## amorphous indium-gallium oxide (2:1 In:Ga), O atom (bonded to 2 In and 1 Ga; 3.39 Å from the defect) at an O vacancy with one H 4.4 Å away (charge +1; as H on metal; the missing O was bonded to 1 In and 2 Ga; the metals nearest to the vacant site are Ga at 2.1 Å, Ga at 2.5 Å, In at 2.7 Å, In at 3.1 Å and Ga at 3.2 Å)
DFT (r2SCAN) results
remark: not checked against measurements; a learned potential made the glass; without the cell's charged background, about 0.2 eV higher per unit of positive charge; with the core hole its sign may differ
O 1s binding energy shift in the initial-state approximation, relative to the O mean in the pristine film: -0.20 eV
initial-state O 1s core-level binding energy shift relative to the same atom in the defect-free structure: -0.01 eV

## Mg-substituted ZnS in the layered hexagonal phase, kept flat, with Mg at 33.3% cation-site occupancy, relaxed lattice parameters and positions (zero stress), one Zn32Mg16S48 SQS, no configurational averaging
DFT (r2SCAN) results
remark: not checked against measurements
energy relative to the wurtzite-type (B4) structure: 259.8 meV per formula unit